Computed values

| Compound | Space group | System | Theory | Remark | Result |
|---|---|---|---|---|---|
| monoclinic Hf0.5Zr0.5O2 (P21/c) | - | in-plane lattice fixed to the polar phase's (011) plane at -1% biaxial strain, most stable orientation of this phase, one Hf16Zr16O64 special quasirandom structure | DFT (LDA) | not checked against measurements | shortest edge of the pseudocubic cell 5.075 Å; middle edge of the pseudocubic cell 5.146 Å; longest edge of the pseudocubic cell 5.336 Å |
| the gas-phase dissociative electron attachment e⁻ + PbH → Pb + H⁻ | - | - | r2SCAN-D4//ωB97X-D3(BJ) | not checked against measurements; an atom's spin-orbit lowering may be too small | thermochemical threshold energy at 0 K 1.27 eV |
| B substituting for Si at the coincidence interface of C54 TiSi2(001) with two sheets of graphene | - | substituting for Si 2.3 Å from the interface plane, one solute atom per 0.59 nm², matched at 1:4 surface cells, rotated by 0.1°, graphene strained by -2.8% and -3.4%, with a the shortest axis and c the longest | r2SCAN+rVV10 | not checked against measurements; an idealized interface, with no sites tried inside the graphene; the solute relaxes over 1 Å off that site | segregation energy from a substitutional site in bulk TiSi2 (negative if bound) -0.45 eV |
| α-quartz silica | P3_221, #154 | Zr atom occupying a Si lattice site, spin magnetic moments of 0 and 1 μB in charge states 0 and -1, respectively | HISS | the same atoms are lower as another defect; such values missed their lab check | relaxation energy (charge 0, from the geometry of charge -1) 1.69 eV; Huang Rhys factor (charge 0, from the geometry of charge -1) 62; effective phonon energy (charge 0, along the 0/-1 configuration coordinate) 23 meV; effective phonon energy (charge -1, along the 0/-1 configuration coordinate) 27 meV; emission width at 0 K (hole capture at charge -1) 0.62 eV |
| Cl atom elimination upon electron attachment to isolated GaCl3(OH2) yielding GaCl2(OH2)⁻ as fragments held weakly together | - | - | ωB97M-V//ωB97X-D3(BJ) | not checked against measurements | thermochemical threshold energy at 0 K 1.31 eV |
| Hf(NMe2)4 adsorbed on TiN(111), with a full layer of NH in the places of the next N | - | undissociated, 0.68 molecules/nm² | vdW-DF2 | not checked against measurements; an idealized termination | adsorption energy (negative if bound) -0.73 eV |
| non-crystalline HfSiO4 | - | reaction Si-O + H2O → Si-OH + H-O of one molecule with one Si-O bond, attack at Si with 4 O nearest neighbors, breaking a typical 1.61 Å bond to O, which has 1 Si and 2 Hf neighbors and bond angles of 96° and 159° with that bond | r2SCAN+rVV10 | a learned potential made the glass; other bonds change too | zero-point correction to the energy of the molecule beside the bond before it reacts (relative to the free gas and the empty glass) 0.15 eV |
| N_O in amorphous In-Ga-Zn-O (In:Ga:Zn = 10:1:1) | - | O site, original bond lengths 1.97 Å (Zn), 2.13 Å (In), 2.15 Å (Ga), 2.21 Å (In) | HISS | a learned potential made the glass; not checked against measurements, and a related check on crystals missed; one site in one model | transition level below conduction band (+1/-1) 0.69 eV; transition level above valence band (+1/-1) 2.31 eV |